At the diffusion Monte Carlo on cohesion (with LDA's fixed nodes) level, Mg2BN2Br in C2/c shows a cohesive energy E_coh from diffusion quantum Monte Carlo of 4.66 eV/atom.
According to DFT (r2SCAN), Rh6Ga5 in I4/mmm has a rigidity modulus of 85 GPa and a modulus of elasticity of 224 GPa.
According to HSEsol, BiAsTeSe2 in R3m has a net spin moment of 0.00 μ_B/atom.
According to DFT (r2SCAN), TiSn(BO3)2 in R-3 has a rigidity modulus of 54 GPa and a modulus of elasticity of 142 GPa.
At the DFT (r2SCAN) level, GeSeS in P21/c shows a rigidity modulus of 7 GPa and a modulus of elasticity of 18 GPa.
At the vdW-DF3-opt2 level, 4Ha-tantalum diselenide shows a formation energy of -0.82 eV/atom.
At the DFT (r2SCAN) level, Mg3FeO6 in P1 shows a theoretical band gap of 0.35 eV.
At the hybrid DFT (HSE06) level, Ni5O6 in C2/m shows a formation energy of -1.27 eV/atom.